Calculated properties

Compound	Symmetry	Theory	G_VRH [GPa]	Young's modulus E in the Hill approximation [GPa]	ω_max(Γ) of the simulation cell [1/cm]	E_mix (ref. CaTiIrGa and CaHfIrGa, both F-43m) [meV/atom]	Polycrystalline Poisson's ratio ν (Hill average)	Longitudinal acoustic velocity (polycrystalline average) [km/s]
Ca3Hf2TiIr3Ga3	Imm2, orthorhombic	GGA-PBEsol	55.59	146.3	299.2	-1.985	0.316	4.397